First-principles data

crystal, case, method, remark, result
"amorphous Si₃N₄ (4.3 NH₂/nm², 4.3 NH/nm²) after the reaction Mo(cht)(CO)₃ → Mo(cht)(CO)₂* + CO", "reaction Mo(cht)(CO)2* + H2 → Mo(cht)(CO)(H2)* + CO, 1.16 nm² supercell", rev-vdW-DF2//r²SCAN+rVV10, not checked against measurements; its edge-sharing tetrahedra may be unusually reactive; one patch of a glass that a learned potential made; the slab has a lower form, activation barrier (from the adsorbed state) 2.01 eV; transition-state energy (relative to the separated reactants) 1.94 eV; reaction energy (from the separated reactants to the adsorbed products) 1.35 eV; reaction energy (from the separated reactants to the separated products) 1.51 eV; desorption energy of the gaseous product 0.16 eV
α-cristobalite SiO₂(101) with 4.9 Q3 silanols (single Si-OH) per nm², "reaction O-AlMe(OiPr)* + H2O → O-Al(OH)(OiPr)* + CH4 (co-reactant's ligand exchange; following O-H* + AlMe2(OiPr) → O-AlMe(OiPr)* + CH4; the grafted Al is bonded to one O and one OH of the surface), 1.63 nm² surface cell", HSE06-D3(BJ)//r²SCAN+rVV10, r2SCAN+rVV10 missed its lab check on barriers; a lower path may exist, activation barrier (from the adsorbed state) 1.31 eV; transition-state energy (relative to the separated reactants) 0.42 eV; reverse barrier (from the adsorbed products) 1.96 eV
mono-H-terminated Si(100)-(2×1) (one H bonded to each dimer atom), "etch step (*Ge)(*Si)(*SiH)SiH + HCl(g) → (*Si)(*SiH)SiHCl + *GeH (HCl breaking the Si-Ge back bond; Ge in place of one of the site's Si neighbours), 1.18 nm² surface cell", r²SCAN+rVV10, this method missed its lab check on barriers; a lower path may exist, activation barrier (from the adsorbed state) 1.36 eV; transition-state energy (relative to the separated reactants) 1.19 eV; reverse barrier 1.27 eV; overall barrier (largest rise from any state to a later one) 1.36 eV
"Cl-covered Si0.5Ge0.5(001)-2×1, strained to the lattice of Si (−2.0%)", "reaction GeH4(g) + Cl* → H* + GeH3Cl(g) (exchange with a surface group; the two bonds swap partners) at a surface Si atom, 2.36 nm² cell", rev-vdW-DF2//r²SCAN+rVV10, not checked against measurements; one random arrangement of the alloy, "activation barrier (from the adsorbed state) 1.40 eV; transition-state energy (relative to the separated reactants) 1.29 eV; reverse barrier (from the adsorbed products) 1.07 eV; overall barrier (largest rise from any state to a later one, desorption included) 1.40 eV"